{"compound": "adsorbate-free Cu(111) surface", "system": "ordered monolayer of the carboxylic acid C12H24O2 (R-COOH → RCOO* + ½ H2, R = undecyl), 3.64 molecules per nm², 1 per cell", "method": "optB88-vdW on rev-vdW-DF2 geometries", "remark": "not checked against measurements", "monolayer formation energy per molecule from the uncoated substrate and the vapor (negative values favorable) [eV]": -1.88}